When COOH on CH₂CHCH₂-precovered Mo(110) (2.7 CH₂CHCH₂/nm²) (1.12 nm² surface supercell) is calculated with optB88-vdW//rev-vdW-DF2 (remark: the same calculation in rev-vdW-DF2 missed its lab check on clean surfaces), the ΔE_f (vs. H₂O(g), CH₄(g), H₂(g)) is 0.50 eV and the change in adsorption energy relative to the clean surface (positive = weaker binding) is -0.01 eV.

We ran HISS on a single H atom trapped in an O vacancy in low-density amorphous InGaZnO₄ (5.53 g cm⁻³) (mean across sites, E_F at CBM, reservoirs ½O₂ and ½H₂) (remark: a learned potential made the glass; not checked against measurements; some of its traps are shallow in r2SCAN, and may ionise in a larger cell) and found that its E^f (q = -1) is 4.02 eV.

We ran r²SCAN+rVV10//rev-vdW-DF2 on atomic Ru adsorbed on Ru(10-15) (remark: the same calculation in rev-vdW-DF2 missed its lab check) and found that its formation energy referenced to solid Ru is 0.42 eV.

We ran RPBE//rev-vdW-DF2 on cyclo[C(CH3)(O)CHCHCHCH] adsorbed on Rh(111) (remark: the same calculation in rev-vdW-DF2 missed its lab check) and found that its ΔE_f (vs. CH₄(g), H₂O(g), H₂(g)) is 7.80 eV.